First-principles data

compound	case	theory	remark	result
H-adsorbed β-Si₃N₄(10-10) (13.6 atoms/nm² added to the pristine surface)	simulation cell with a 1.32 nm² cross-section parallel to the surface	r2SCAN+rVV10	a rebuilt layer, which a real surface needn't reach	⟨q_Bader⟩ before modification, surface Si sites taking up 1 added H 3.13 e; average Bader charge on surface Si atoms with 1 added H, after surface modification 3.12 e; pre-modification average Si–N back-bond distance (bonds that remain unbroken) at surface Si sites that bind 1 added H 1.698 Å; mean bond distance from surface Si carrying 1 added H to its back-bonded N neighbors, intact bonds, after modification 1.736 Å
O-covered Ag(111) at a coverage of 27.8 O atoms/nm², starting from the clean surface	simulation cell with a 0.86 nm² cross-section parallel to the surface	r2SCAN+rVV10	a rebuilt layer, which a real surface needn't reach; the slab may be too thin	⟨q_Bader⟩ before modification, surface Ag sites taking up 2 added O 0.01 e; average Bader charge on surface Ag atoms with 2 added O, after surface modification 0.47 e; initial mean bond distance to back-bonded Ag neighbours, intact bonds, for surface Ag that takes up 2 added O 2.881 Å; average length of the unbroken Ag–Ag back bonds after surface modification, for surface Ag atoms with 2 added O attached 3.053 Å
GaN(10-10) whose top Ga and N atoms carry one NH₂ and one H respectively, after adsorbing 4.1 HF per nm²	simulation cell with a 0.99 nm² cross-section parallel to the surface	r2SCAN+rVV10	-	⟨q_Bader⟩ before modification, surface N sites taking up 1 added H -1.31 e; average Bader charge on surface N atoms with 1 added H, after surface modification -1.18 e
a rearranged form of hydroxylated tetragonal SrTiO3(001), SrO-ended, with OH that bridge two Sr and lattice OH, after replacing 5.0 OH per nm² by Cl	1.21 nm² cell	r2SCAN+rVV10	a rebuilt layer, which a real surface needn't reach	⟨q_Bader⟩ before modification, surface Sr sites taking up 2 added Cl 1.63 e; average Bader charge on surface Sr atoms with 2 added Cl, after surface modification 1.62 e; pre-modification average Sr–O back-bond distance (bonds that remain unbroken) at surface Sr sites that bind 2 added Cl 2.626 Å; mean bond distance from surface Sr carrying 2 added Cl to its back-bonded O neighbors, intact bonds, after modification 2.647 Å
H-passivated Ge(110), one H per top Ge, with 26.5 nm⁻² O added by adsorption	simulation cell with a 1.36 nm² cross-section parallel to the surface	r2SCAN+rVV10	a rebuilt layer, which a real surface needn't reach	⟨q_Bader⟩ before modification, surface Ge sites taking up 3 added O 0.18 e; average Bader charge on surface Ge atoms with 3 added O, after surface modification 1.82 e; initial mean bond distance to back-bonded Ge neighbours, intact bonds, for surface Ge that takes up 3 added O 2.438 Å; average length of the unbroken Ge–Ge back bonds after surface modification, for surface Ge atoms with 3 added O attached 2.427 Å
Cu₂O(111) (initially clean) + 2.4 HCl(ads) per nm²	simulation cell with a 1.24 nm² cross-section parallel to the surface	r2SCAN+rVV10	a rebuilt layer, which a real surface needn't reach	⟨q_Bader⟩ before modification, surface Cu sites taking up 1 added Cl 0.32 e; average Bader charge on surface Cu atoms with 1 added Cl, after surface modification 0.51 e; mean length of the intact back bonds to Cu, O before the modification (surface Cu bonded to 1 Cl of the added atoms) 2.319 Å; mean length of the intact back bonds to Cu, O after the modification (surface Cu bonded to 1 Cl of the added atoms) 2.515 Å